First-principles data

Within r²SCAN, the (11-20) surface of Zr2AlN [R-3m] (8.0 Å film) is found to have a work function of 3.23 eV.
Within PET-MAD-S 1.6 (machine-learned potential), the (110) surface of tetragonal tantalum nitride (TaN) [I4_1md] (17.4 Å film) is found to have a surface energy of 3.06 J/m2.
The (110) surface of tetragonal scandium hafnium phosphide ScHfP2 [I4_1/amd] (7.4 Å film) was studied in r2SCAN+SOC, where its surface energy equals 1.70 J/m2.
Within GGA-PBEsol, the (11-20) surface of YInSnBr6 [P312] (11.1 Å film) is found to have an electron affinity of 3.32 eV.